Calculations on a neutral Ga interstitial in InGa2SbAs2 (space group P3m1) (24-atom cell, from the pure elements) with PBE (remark: doubtful: it includes the strain energy of another functional's geometry) yield an energy of formation of 2.14 eV.
With LDA, we obtain for Zn substituting for Sb in BiSbTe3 (space group R3m) (1 in 7) (remark: doubtful: it includes the strain energy of another functional's geometry) a substitution energy E_sub of 0.52 eV.
Calculations on the (10-10) Ru surface (thickness t = 7.1 Å) with PBE yield a workfunction of 4.81 eV. Experiment gives the (10-10) surface of Ru (P63/mmc) a work function of 4.6 eV (single crystal, (10-10) face, recommended from several methods).
Calculations on a sheet of MoSTe (space group Cm) (3 layers) with HSE06@PBE (remark: doubtful) yield a valence band maximum below the vacuum level of 5.48 eV.